Simulation summary

optB86b-vdW on r2SCAN geometries run on NbB2 (space group P6/mmm), V migration by the vacancy mechanism, on Nb's site, paired with a vacancy of Nb finished: V magnetic moment in the lowest-energy configuration = 0 μ_B